DFT results

With r²SCAN+rVV10, we obtain for Sb16S3 in R-3m a formation energy of -0.04 eV per atom. With r²SCAN+rVV10, we obtain for Cs$_{2}$Np$_{2}$SnSe$_{6}$ in C2/m, No. 12 a formation energy of -1.42 eV per atom. With DFT (r2SCAN), we obtain for Mg2ZnIn in P4/mmm a formation energy of -0.09 eV per atom. With DFT (r2SCAN), we obtain for RbGaH2AsO4F3 in C2/c a formation energy of -1.99 eV per atom.